Calculations on Ru-site Li at the (111) ISF in cubic Ru [Fm-3m] with RPBE on rescaled r2SCAN geometries (VASP) (remark: not checked against measurements) yield a ΔE_seg (site adjacent to the fault plane, nearest position, negative = segregation favored) of 0.176 eV and an E_seg at the most stable site near the fault, negative for binding of -0.095 eV.
Calculations on the dissociation of an isolated PO2I molecule into PO2 and I⁻ upon capture of a free electron with B2GP-PLYP-D3(BJ)//ωB97X-D3(BJ) (remark: not checked against measurements) yield an E_th (thermochemical, 0 K) of -0.77 eV.
With r²SCAN, we obtain for an O atom (bonded to 4 In; 3.57 Å from the defect) at an O vacancy holding two H (charge +2; as one H on metal and a hydroxyl; the missing O was bonded to 4 In; nearest metals In at 2.0 Å, In at 2.3 Å, In at 2.4 Å, In at 3.0 Å and In at 3.7 Å) in a-In2O3 (remark: not checked against measurements; a learned potential made the glass; without the cell's charged background, about 0.2 eV higher per unit of positive charge; with the core hole its sign may differ) an initial-state chemical shift of the O 1s binding energy from its mean in the defect-free film of 0.09 eV and an initial-state O 1s core-level binding energy shift relative to the same atom in the defect-free structure of -0.12 eV.
Calculations on the gas-phase dissociative electron attachment e⁻ + SnCl3(acac) → SnCl3⁻ + acac (acac: acetylacetonato) with B2GP-PLYP-D3(BJ)//ωB97X-D3(BJ) (remark: not checked against measurements) yield an E_th (thermochemical, 0 K) of -0.91 eV.
Calculations on the gas-phase dissociative ionization e⁻ + PH2(NH2) → PH2 + NH2⁺ + 2 e⁻ with PBE0-D3(BJ)//ωB97X-D3(BJ) (remark: not checked against measurements) yield an E_th (thermochemical, 0 K) of 14.22 eV.
With optB88-vdW//rev-vdW-DF2, we obtain for the dissociation of adsorbed Al(N(CH3)2)3 into adsorbed Al(N(CH3)2)2 and N(CH3)2 on Al/Ni-terminated NiAl(110) (remark: this method puts whole depositions too far uphill) a ΔE_rxn (species adsorbed separately) of 0.44 eV.
With ωB97M-V/SMD//B3LYP-D4, we obtain for the aqueous cleavage of the Ge-Te bond of GeH2(OH)-TeGeH3 (a cluster model of GeTe) by OH⁻ (3 further explicit waters, etchant at 1 mol/L, direct path with no adduct) (remark: this method missed its lab check) an activation free energy at 25 °C (largest rise from the reactants or any earlier minimum) of 47.2 kJ/mol, a log10 of the Eyring rate constant per bond (s⁻¹) at 25 °C and 1 M etchant of 4.5 and a common logarithm of the per-bond second-order rate constant k_2 in L mol⁻¹ s⁻¹ (Eyring theory, 25 °C, infinite dilution) of 4.5.
With scalar-relativistic r2SCAN, we obtain for a neutral Cs atom interacting with a neutral Hg atom in vacuum (lowest electronic state found, unrestricted calculation) a net number of unpaired spins at a separation of 0.4 Å of 3, a net number of unpaired spins at a separation of 0.45 Å of 1, a net number of unpaired spins at a separation of 0.5 Å of 1, a net number of unpaired spins at a separation of 0.6 Å of 3, a net number of unpaired spins at a separation of 0.7 Å of 3 and a net number of unpaired spins at a separation of 0.8 Å of 5.
Calculations on the reaction GaMe3 → GaMe2* + Me* (dissociative adsorption) on pristine Mo(110) surface (1.12 nm² supercell) with r2SCAN+rVV10 yield a Bader charge of the reacting Ga atom at the transition state of 0.82 e and a Bader charge of the reacting C atom at the transition state of -0.47 e.
Calculations on the aqueous conversion of [Ce(C2O4)2(H2O)4]⁻ (dodecahedral, doublet, ligand bound by 4 carboxyl O) to [Ce(C2O4)2(H2O)3]⁻ (capped octahedral, doublet, ligand bound by 4 carboxyl O) (balanced by liquid water; ligand, in any protonation state: oxalate) with r2SCAN-D4/SMD//B3LYP-D4 with no outer waters (remark: not checked against measurements; Ce's f orbital was held fixed, which can move it by several kJ/mol) yield a Gibbs energy change under standard-state conditions at 25 °C of 1.8 kJ/mol.
With ωB97M-V without VV10//ωB97X-D3(BJ), we obtain for gaseous ZnEt(NiPr2) (name: (diisopropylamido)(ethyl)zinc) (remark: not checked against measurements) a rotationally averaged electronic polarisability in the static limit of 20.1 Å3.
Calculations on the reaction O-H* + MoO2Cl2 → O-MoO2Cl* + HCl at a full inhibitor layer of dichlorodimethylsilane (bound by SiMe2Cl2 + H* → SiC2H6Cl* + HCl; 3.6 per nm²) on amorphous Al2O3 surface with an OH density of 7.2 nm⁻² (surface cell area 1.11 nm²) with optB88-vdW//r2SCAN+rVV10 (remark: not checked against measurements; one patch of a glass that a learned potential made; the slab has a lower form) yield an E_TS relative to the separated reactants of 2.03 eV, a ΔE‡ (from the adsorbed state) of 2.56 eV, an adsorbed-product state energy with respect to the isolated reactants of 1.76 eV and a reaction energy between isolated reactants and isolated products of 1.00 eV.
Calculations on a substitutional Zr impurity at the Ni site adjacent to a vacant Ni site in MnP-type NiSi (in the lowest-lying minimum on its diffusion path) with RPBE (remark: a rival form or path lies close; not checked against measurements) yield a relaxation volume of 6.8 Å3.
With HSE, we obtain for the N_O defect in a-In-Ga-Zn-O with a cation ratio of In:Ga:Zn = 2:1:3 (original local environment of the O site: 1 Ga at 1.86 Å, 2 Zn at 1.99 and 2.07 Å, 1 In at 2.24 Å) (remark: a learned potential made the glass; not checked against measurements, and a related check on crystals missed; one site in one model) an energy of the oxygen vacancy filling reaction with half a molecule of N2 (defect charge 0 unfilled and -1 filled, Fermi level at the conduction band minimum, negative if favoured) of 0.13 eV.
With r2SCAN+rVV10, we obtain for layered hexagonal (held flat) ZnO with Li on 25% of the cation sites and Sc on 25% of the cation sites (stress-free, one quasi-random Zn24Li12Sc12O48 cell) an ECN of Zn of 4.3, a mean interatomic distance from Zn to its bonded neighbors of 2.022 Å, an ECN of Li of 4.1, a mean interatomic distance from Li to its bonded neighbors of 2.041 Å, an ECN of Sc of 4.6 and a mean interatomic distance from Sc to its bonded neighbors of 2.030 Å.
With RPBE ΔSCF on r2SCAN+rVV10 geometries, we obtain for an F atom (bonded to W, and to Al of the surface; F-W 2.05 Å, F-surface Al 1.89 Å; one of 2 alike) of intact adsorbed WF6 on pristine RuAl(110) (adsorbate coverage of 1.00 per nm²) (remark: not checked against measurements; partly dissociated, with a bond stretched by over 18%; at best metastable, as a reacted form is lower) a chemical shift of the fluorine 1s binding energy relative to fluorine bonded to tungsten in WF6 vapour, corrected by adding the work function of the adsorbate-free surface of -3.56 eV.